DFT results

Crystal, System, Method, I-Zr bond distance [angstrom], Shortest d(H···A) of the accepted O–H···A hydrogen bonds [angstrom], Height above the topmost non-hydrogen atom of the adsorbate-free surface [angstrom]
"hydroxylated α-Al2O3(0001), with 15.3 bridging OH per nm²", "I atom (bonded to Zr; accepting 2 H bonds from O; one of 4 alike) of intact adsorbed ZrI4, coverage 0.73 per nm²", r²SCAN+rVV10, 2.91, 2.65, 3.0